{"compound": "GaN", "system": "Be-on-Ga substitution neighboring a Ga-site vacancy, total magnetization (μB): 1 for q = +1, 0 for q = 0, metastable minimum for q = 0", "method": "hybrid DFT (HSE06)", "remark": "the same atoms are lower as another defect; such values missed their lab check", "relaxation energy in charge state +1, from the equilibrium geometry of charge state 0 [eV]": 0.68, "Huang–Rhys factor on the q = +1 potential energy surface, starting from the q = 0 structure": 15, "effective vibrational energy ħΩ of the charge +1 state along the +1/0 configuration coordinate [meV]": 41, "relaxation energy in charge state 0, from the equilibrium geometry of charge state +1 [eV]": 0.70, "Huang–Rhys factor on the q = 0 potential energy surface, starting from the q = +1 structure": 15, "effective vibrational energy ħΩ of the charge 0 state along the +1/0 configuration coordinate [meV]": 43}
{"compound": "alpha-Al2O3", "space_group": "R-3c", "system": "Re-on-Al substitution, total magnetization (μB): 1 for q = -3, 0 for q = -4", "method": "HISS", "remark": "one charge is never the lowest (negative U); an unsure charge correction; such values missed their lab check", "relaxation energy in charge state -3, from the equilibrium geometry of charge state -4 [eV]": 1.40, "Huang–Rhys factor on the q = -3 potential energy surface, starting from the q = -4 structure": 37, "effective vibrational energy ħΩ of the charge -3 state along the -3/-4 configuration coordinate [meV]": 30, "relaxation energy in charge state -4, from the equilibrium geometry of charge state -3 [eV]": 1.29, "Huang–Rhys factor on the q = -4 potential energy surface, starting from the q = -3 structure": 27, "effective vibrational energy ħΩ of the charge -4 state along the -3/-4 configuration coordinate [meV]": 38}
{"compound": "h-BN", "space_group": "P63/mmc", "system": "B on N's site, net spin 1 μB at charge +1 and 0 μB at charge 0", "method": "HISS", "remark": "such values missed their lab check", "relaxation energy in charge state +1, from the equilibrium geometry of charge state 0 [eV]": 0.69, "relaxation energy in charge state 0, from the equilibrium geometry of charge state +1 [eV]": 1.77}
{"compound": "InP", "system": "P interstitial, total magnetization (μB): 1 for q = 0, 0 for q = -1", "method": "DFT (r2SCAN)", "remark": "one charge would lose its carrier to a band; such values missed their lab check", "relaxation energy in charge state 0, from the equilibrium geometry of charge state -1 [eV]": 0.30, "Huang–Rhys factor on the q = 0 potential energy surface, starting from the q = -1 structure": 37, "effective vibrational energy ħΩ of the charge 0 state along the 0/-1 configuration coordinate [meV]": 7, "relaxation energy in charge state -1, from the equilibrium geometry of charge state 0 [eV]": 0.29, "Huang–Rhys factor on the q = -1 potential energy surface, starting from the q = 0 structure": 24, "effective vibrational energy ħΩ of the charge -1 state along the 0/-1 configuration coordinate [meV]": 11}
{"compound": "diamond (C)", "system": "O–vacancy pair, total magnetization (μB): 1 for q = +1, 2 for q = 0", "method": "DD-r2SCAN", "remark": "may be a broken-symmetry spin state; such values missed their lab check", "relaxation energy in charge state +1, from the equilibrium geometry of charge state 0 [eV]": 0.12, "Huang–Rhys factor on the q = +1 potential energy surface, starting from the q = 0 structure": 1.3, "effective vibrational energy ħΩ of the charge +1 state along the +1/0 configuration coordinate [meV]": 88, "relaxation energy in charge state 0, from the equilibrium geometry of charge state +1 [eV]": 0.11, "Huang–Rhys factor on the q = 0 potential energy surface, starting from the q = +1 structure": 1.3, "effective vibrational energy ħΩ of the charge 0 state along the +1/0 configuration coordinate [meV]": 84}
{"compound": "monoclinic ZrO2", "space_group": "P21/c", "system": "Pd-on-Zr substitution, total magnetization (μB): 2 for q = +2, 1 for q = +1, metastable minimum for q = +2", "method": "DD-r2SCAN", "remark": "the same atoms are lower as another defect; from an extrapolated curve; such values missed their lab check", "relaxation energy in charge state +2, from the equilibrium geometry of charge state +1 [eV]": 1.00, "Huang–Rhys factor on the q = +2 potential energy surface, starting from the q = +1 structure": 26}
{"compound": "α-quartz SiO2", "space_group": "P3221", "system": "C on O's site next to interstitial Cu, net spin 2 μB at charge +1 and 1 μB at charge 0", "method": "DD-r2SCAN", "remark": "the spin is unsure; such values missed their lab check", "relaxation energy in charge state +1, from the equilibrium geometry of charge state 0 [eV]": 1.11, "relaxation energy in charge state 0, from the equilibrium geometry of charge state +1 [eV]": 1.46}
{"compound": "monoclinic HfO2", "system": "Al-on-Hf substitution neighboring an Al-on-Hf substitution, total magnetization (μB): 0 for q = 0, 1 for q = -1, metastable minimum for q = -1", "method": "HISS", "remark": "a lower electronic state was found; one charge is never the lowest (negative U); such values missed their lab check", "relaxation energy in charge state 0, from the equilibrium geometry of charge state -1 [eV]": 4.17}
{"compound": "zinc-blende GaAs", "space_group": "F-43m", "system": "vacancy of As next to interstitial H, net spin 0 μB at charge 0 and 1 μB at charge -1, in a metastable form at charge 0 and -1", "method": "DFT (r2SCAN)", "remark": "one charge is never the lowest (negative U); from an extrapolated curve; such values missed their lab check", "relaxation energy in charge state -1, from the equilibrium geometry of charge state 0 [eV]": 0.43, "Huang–Rhys factor on the q = -1 potential energy surface, starting from the q = 0 structure": 37}
{"compound": "diamond cubic Si", "space_group": "Fd-3m", "system": "Au on Si's site next to Ga on Si's site, net spin 1 μB at charge +1 and 2 μB at charge 0", "method": "hybrid DFT (HSE06)", "remark": "the spin is unsure; such values missed their lab check", "relaxation energy in charge state +1, from the equilibrium geometry of charge state 0 [eV]": 0.08, "Huang–Rhys factor on the q = +1 potential energy surface, starting from the q = 0 structure": 4.9, "effective vibrational energy ħΩ of the charge +1 state along the +1/0 configuration coordinate [meV]": 16, "relaxation energy in charge state 0, from the equilibrium geometry of charge state +1 [eV]": 0.09, "Huang–Rhys factor on the q = 0 potential energy surface, starting from the q = +1 structure": 5.6, "effective vibrational energy ħΩ of the charge 0 state along the +1/0 configuration coordinate [meV]": 16}
{"compound": "rutile SnO2", "system": "O-site vacancy, total magnetization (μB): 0 for q = +2, 1 for q = +1", "method": "DFT (r2SCAN)", "remark": "from an extrapolated curve; such values missed their lab check", "relaxation energy in charge state +1, from the equilibrium geometry of charge state +2 [eV]": 0.68, "Huang–Rhys factor on the q = +1 potential energy surface, starting from the q = +2 structure": 23}
{"compound": "rutile GeO2", "space_group": "P42/mnm", "system": "Ag-on-Ge substitution, total magnetization (μB): 1 for q = 0, 2 for q = -1", "method": "DFT (r2SCAN)", "remark": "such values missed their lab check", "relaxation energy in charge state 0, from the equilibrium geometry of charge state -1 [eV]": 0.74, "Huang–Rhys factor on the q = 0 potential energy surface, starting from the q = -1 structure": 10, "effective vibrational energy ħΩ of the charge 0 state along the 0/-1 configuration coordinate [meV]": 60, "relaxation energy in charge state -1, from the equilibrium geometry of charge state 0 [eV]": 0.84, "Huang–Rhys factor on the q = -1 potential energy surface, starting from the q = 0 structure": 12, "effective vibrational energy ħΩ of the charge -1 state along the 0/-1 configuration coordinate [meV]": 63}
{"compound": "wurtzite BeO", "space_group": "P63mc", "system": "Be-site vacancy, total magnetization (μB): 2 for q = 0, 1 for q = -1", "method": "hybrid DFT (HSE06)", "remark": "such values missed their lab check", "relaxation energy in charge state 0, from the equilibrium geometry of charge state -1 [eV]": 0.91, "Huang–Rhys factor on the q = 0 potential energy surface, starting from the q = -1 structure": 9.3, "effective vibrational energy ħΩ of the charge 0 state along the 0/-1 configuration coordinate [meV]": 83, "relaxation energy in charge state -1, from the equilibrium geometry of charge state 0 [eV]": 0.97, "Huang–Rhys factor on the q = -1 potential energy surface, starting from the q = 0 structure": 9.0, "effective vibrational energy ħΩ of the charge -1 state along the 0/-1 configuration coordinate [meV]": 97}
{"compound": "cubic ZnS", "system": "P-on-S substitution, total magnetization (μB): 1 for q = +2, 0 for q = +1", "method": "HISS", "remark": "one charge is never the lowest (negative U); such values missed their lab check", "relaxation energy in charge state +2, from the equilibrium geometry of charge state +1 [eV]": 0.65, "Huang–Rhys factor on the q = +2 potential energy surface, starting from the q = +1 structure": 42, "effective vibrational energy ħΩ of the charge +2 state along the +2/+1 configuration coordinate [meV]": 14, "relaxation energy in charge state +1, from the equilibrium geometry of charge state +2 [eV]": 0.86, "Huang–Rhys factor on the q = +1 potential energy surface, starting from the q = +2 structure": 41, "effective vibrational energy ħΩ of the charge +1 state along the +2/+1 configuration coordinate [meV]": 20}
{"compound": "ceria (CeO2)", "system": "Sc-on-Ce substitution, total magnetization (μB): 2 for q = +1, 1 for q = 0", "method": "DFT (r2SCAN)", "remark": "the same atoms are lower as another defect; from an extrapolated curve; such values missed their lab check", "relaxation energy in charge state +1, from the equilibrium geometry of charge state 0 [eV]": 0.70, "Huang–Rhys factor on the q = +1 potential energy surface, starting from the q = 0 structure": 23}
{"compound": "MgO", "system": "C-on-O substitution, total magnetization (μB): 3 for q = +1, 2 for q = 0", "method": "HISS", "remark": "such values missed their lab check", "relaxation energy in charge state +1, from the equilibrium geometry of charge state 0 [eV]": 1.28, "Huang–Rhys factor on the q = +1 potential energy surface, starting from the q = 0 structure": 19, "effective vibrational energy ħΩ of the charge +1 state along the +1/0 configuration coordinate [meV]": 59, "relaxation energy in charge state 0, from the equilibrium geometry of charge state +1 [eV]": 1.33, "Huang–Rhys factor on the q = 0 potential energy surface, starting from the q = +1 structure": 20, "effective vibrational energy ħΩ of the charge 0 state along the +1/0 configuration coordinate [meV]": 61}
{"compound": "ordered Hf0.5Zr0.5O2", "space_group": "Pc", "system": "O interstitial, total magnetization (μB): 0 for q = 0, 1 for q = -1", "method": "DD-r2SCAN", "remark": "a lower electronic state was found; one charge is never the lowest (negative U); from an extrapolated curve; such values missed their lab check", "relaxation energy in charge state -1, from the equilibrium geometry of charge state 0 [eV]": 4.10, "Huang–Rhys factor on the q = -1 potential energy surface, starting from the q = 0 structure": 93}
{"compound": "Ge", "system": "substitutional As dopant neighboring a substitutional C dopant, total magnetization (μB): 0 for q = +1, 1 for q = 0", "method": "hybrid DFT (HSE06)", "remark": "a lower electronic state was found; the pair isn't bound at some charges; from an extrapolated curve; such values missed their lab check", "relaxation energy in charge state 0, from the equilibrium geometry of charge state +1 [eV]": 0.40, "Huang–Rhys factor on the q = 0 potential energy surface, starting from the q = +1 structure": 31}
{"compound": "rutile TiO2", "space_group": "P42/mnm", "system": "Os-on-Ti substitution, total magnetization (μB): 2 for q = +2, 3 for q = +1", "method": "HISS", "remark": "depends on the cell's size; such values missed their lab check", "relaxation energy in charge state +2, from the equilibrium geometry of charge state +1 [eV]": 0.91, "Huang–Rhys factor on the q = +2 potential energy surface, starting from the q = +1 structure": 17, "effective vibrational energy ħΩ of the charge +2 state along the +2/+1 configuration coordinate [meV]": 45, "relaxation energy in charge state +1, from the equilibrium geometry of charge state +2 [eV]": 1.00, "Huang–Rhys factor on the q = +1 potential energy surface, starting from the q = +2 structure": 19, "effective vibrational energy ħΩ of the charge +1 state along the +2/+1 configuration coordinate [meV]": 45}
{"compound": "4H-SiC", "system": "Mg-on-Si substitution neighboring a Mg-on-Si substitution, h and k Si sites, moment 2 μB for q = 0 and 3 μB for q = -1, metastable structure for q = -1", "method": "HISS", "remark": "the spin is unsure; may be a broken-symmetry spin state; such values missed their lab check", "relaxation energy in charge state 0, from the equilibrium geometry of charge state -1 [eV]": 0.43, "Huang–Rhys factor on the q = 0 potential energy surface, starting from the q = -1 structure": 6.0, "effective vibrational energy ħΩ of the charge 0 state along the 0/-1 configuration coordinate [meV]": 64, "relaxation energy in charge state -1, from the equilibrium geometry of charge state 0 [eV]": 0.45, "Huang–Rhys factor on the q = -1 potential energy surface, starting from the q = 0 structure": 6.0, "effective vibrational energy ħΩ of the charge -1 state along the 0/-1 configuration coordinate [meV]": 68}
{"compound": "cubic Y2O3", "space_group": "Ia-3", "system": "O interstitial, total magnetization (μB): 1 for q = -1, 0 for q = -2", "method": "DD-r2SCAN", "remark": "one charge is never the lowest (negative U); such values missed their lab check", "relaxation energy in charge state -1, from the equilibrium geometry of charge state -2 [eV]": 1.45, "Huang–Rhys factor on the q = -1 potential energy surface, starting from the q = -2 structure": 40, "effective vibrational energy ħΩ of the charge -1 state along the -1/-2 configuration coordinate [meV]": 32, "relaxation energy in charge state -2, from the equilibrium geometry of charge state -1 [eV]": 1.72, "Huang–Rhys factor on the q = -2 potential energy surface, starting from the q = -1 structure": 45, "effective vibrational energy ħΩ of the charge -2 state along the -1/-2 configuration coordinate [meV]": 35}
{"compound": "zircon (ZrSiO4)", "system": "H interstitial, total magnetization (μB): 1 for q = 0, 0 for q = -1, metastable minimum for q = 0", "method": "DFT (r2SCAN)", "remark": "one charge is never the lowest (negative U); such values missed their lab check", "relaxation energy in charge state 0, from the equilibrium geometry of charge state -1 [eV]": 1.75, "relaxation energy in charge state -1, from the equilibrium geometry of charge state 0 [eV]": 2.23}
{"compound": "rhombohedral LaAlO3", "space_group": "R-3c", "system": "Sn on Al's site, net spin 1 μB at charge 0 and 0 μB at charge -1", "method": "hybrid DFT (HSE06)", "remark": "one charge is never the lowest (negative U); such values missed their lab check", "relaxation energy in charge state 0, from the equilibrium geometry of charge state -1 [eV]": 1.47, "Huang–Rhys factor on the q = 0 potential energy surface, starting from the q = -1 structure": 46, "effective vibrational energy ħΩ of the charge 0 state along the 0/-1 configuration coordinate [meV]": 28, "effective vibrational energy ħΩ of the charge -1 state along the 0/-1 configuration coordinate [meV]": 32, "full width at half maximum of the emission band at 0 K for hole capture at charge -1 [eV]": 0.57}
{"compound": "zircon-type HfSiO4", "system": "F-on-O substitution, total magnetization (μB): 1 for q = 0, 0 for q = -1", "method": "hybrid DFT (HSE06)", "remark": "one charge is never the lowest (negative U); such values missed their lab check", "relaxation energy in charge state 0, from the equilibrium geometry of charge state -1 [eV]": 1.84, "Huang–Rhys factor on the q = 0 potential energy surface, starting from the q = -1 structure": 39, "effective vibrational energy ħΩ of the charge 0 state along the 0/-1 configuration coordinate [meV]": 43, "relaxation energy in charge state -1, from the equilibrium geometry of charge state 0 [eV]": 1.91, "Huang–Rhys factor on the q = -1 potential energy surface, starting from the q = 0 structure": 33, "effective vibrational energy ħΩ of the charge -1 state along the 0/-1 configuration coordinate [meV]": 55}